Task: estimate the r2SCAN molecular dynamics result for one impact of a neutral 15 eV Ar atom on initially bare Cu(111), after adding 9.1 Cl per nm² (incident along the normal, aimed at a point 0.1 Å from the middle of the widest gap between the top atoms, on a line that passes 0.09 Å from Cu 0.5 Å below the top and 1.39 Å from Cu 2.5 Å below the top, slab at 0 K, depths below the host's highest atom, negative above it) (remark: one trajectory, not a mean).
Answer: E_kin of the slab at 1.3 fs 0.00 eV, E_kin of the slab at 8.9 fs 0.00 eV, E_kin of the slab at 16.6 fs 0.00 eV, E_kin of the slab at 24.3 fs 0.01 eV, E_kin of the slab at 34.9 fs 3.48 eV and E_kin of the slab at 60.2 fs 6.56 eV

Q: What does DFT-HSE06 give for Ni on the Al site in alpha-alumina (charge -2, spin 1/2, about C1 symmetry, nucleus: O with 3 Al at 1.77 to 1.87 Å and 1 Ni at 2.00 Å, 2.0 Å from the atom with the most spin)?
A: The p-projected spin magnetization within the atom's PAW sphere is 0.003 electrons.